[ωB97M-V//ωB97X-D3(BJ)] gas-phase dissociative ionization e⁻ + Zn(Me-amd) → Zn + Me-amd⁺ (rearranged) + 2 e⁻, Me-amd: N,N'-dimethylacetamidinato (remark: not checked against measurements): thermochemical threshold at 0 K = 9.30 eV
[HSE06 on r²SCAN geometries] amorphous In-Ga-O with In:Ga = 1:5, In atom (neighbours O at 2.12, 2.14, 2.17, 2.24 and 2.45 Å; nearest metal Ga at 3.09 Å; 2.21 Å from the defect) with the most spin in its sphere at an O vacancy (charge +1; the missing O was bonded to 2 In and 2 Ga; nearest metals Ga at 2.1 Å, In at 2.2 Å, In at 2.2 Å, Ga at 2.6 Å and Ga at 3.1 Å) (remark: not checked against measurements; a learned potential made the glass; this method's Ga and In couplings were 30 to 70% too small in two measured radicals; the isotropic part lacks core polarization; this form is never the stable one in HSE06): ¹¹⁵In Fermi contact hyperfine coupling = 2086 MHz, ¹¹⁵In hyperfine coupling tensor principal component (smallest in magnitude) = 2043 MHz, ¹¹⁵In hyperfine interaction along the principal axis of second-strongest coupling = 2045 MHz, principal ¹¹⁵In hyperfine coupling constant of greatest magnitude = 2170 MHz
[PBE0-D3(BJ)/SMD//B3LYP-D4] Si-Br bond breaking in SiH3-Br (etch species: OH⁻, solvent: water), direct mechanism with no adduct intermediate, 3 additional explicit waters, etchant concentration 1 mol/L (remark: this method missed its lab check; no saddle was found, so a constrained structure stands in for it; in ωB97M-V/SMD it lies below a neighboring minimum, so is no barrier from that side): Gibbs energy of activation Δ‡G at 25 °C referenced to the separated reactants (Si–O bond making, Si–Br bond breaking, hydrogen transfer) = 30.4 kJ mol⁻¹
[LAK on r²SCAN geometries] heavily doped SiGe (F-43m) with 3.12% substitution of Si by P ([P] = 7.3×10²⁰ cm⁻³), non-SOC calculation, ordered alloy host at its undoped r2SCAN lattice constants, periodic neutral impurity array (remark: not checked against measurements): energy of the L valley above the CBM (undoped) = 0.451 eV, change in L-valley energy upon doping, measured from the conduction band edge = -0.025 eV
[rev-vdW-DF2//r²SCAN+rVV10] MeCHO adsorbed on bare monoclinic WO3(001), molecularly adsorbed at 0.92 per nm²: E_slab+ads − E_slab − E_ads,free = -1.10 eV
[r²SCAN] cubic Co1 Si2 (space group Fm-3m), freestanding 1.84 nm thick membrane with (111) surface orientation, made, 18 atomic layers, Si termination top and bottom, bulk-truncated d_12(Si–Co) = 0.77 Å, ordered H adatoms (8.2 nm⁻²) on the top face only, 300 K, I ∥ [10-1], site-projected within atomic spheres: fraction of the ballistic conductance carried by layer 6 from the top (Si) = 1.5 %, fraction of the ballistic conductance carried by layer 7 from the top (Si) = 1.5 %, fraction of the ballistic conductance carried by layer 8 from the top (Co) = 12.9 %, fraction of the ballistic conductance carried by layer 9 from the top (Si) = 1.8 %, fraction of the ballistic conductance carried by layer 10 from the top (Si) = 1.7 %, fraction of the ballistic conductance carried by layer 11 from the top (Co) = 15.0 %
[LAK + defect scattering theory] TiSi2 (space group Cmcm), interstitial F (remark: not checked against measurements): direction-averaged residual resistivity per atomic percent in the dilute limit = 46.3 μΩ cm per at.%
[ωB97M-V//ωB97X-D3(BJ)] gas-phase dissociative ionization e⁻ + MoCp(OH) → MoCp⁺ + OH + 2 e⁻ (remark: not checked against measurements): thermochemical threshold at 0 K = 11.09 eV